Calculated properties

compound  space group  case  lab value  theory  theoretical energy gap [eV]
orthorhombic BaSrRu2O6  Imm2  +0.75% uniaxial strain along [001]  -  HSE06  0.00
orthorhombic SnSi2O6  C222  -2.4% biaxial strain in the (001) plane  -  PBEsol  3.19
rhombohedral In2O  R-3m  -  -  SCAN  0.00
Ti2ZrMoSe8  P2/m  -  -  PBEsol+DMFT  0.00
trigonal Cd4OTe3  P3m1  -  -  HSE06  0.44
CaP2S4  I4/m  on the lattice of CaB2S4  -  PBEsol+D3  0.00
tetragonal ordered GaAs0.875Sb0.125  I-42m  -  -  M06  1.38
PF3  Ama2  +1.5% biaxial strain in the (100) plane, other dimensions held  -  HSE06+D3  7.30
Pd2AuAgSn4  P-3m1  +1.5% uniaxial strain along [0001]  -  vdW-DF3-opt2  0.00
K3AlP2  C2/c  -  -  DD-RSH-CAM  2.53
Sc6Bi2SbTe3  C2/m  -4.5% biaxial strain in the (001) plane, other dimensions held  -  r2SCAN+SOC  0.00
tetragonal Fe2C  I4/mcm  at 8 GPa  -  PBEsol  0.00
wurtzite CdSe  P63mc  +2.25% shear strain between [11-20] and [0001]  unstrained CdSe (P63mc): band gap = 1.7 eV (300 K)  TPSS  0.74
VRhAu  I4mm  -  -  revTPSS  0.00
B2GaAl2N5  I-4m2  -  -  LDA  2.99
trigonal Mg2NiO3  P-3m1  -  -  PBEsol  1.24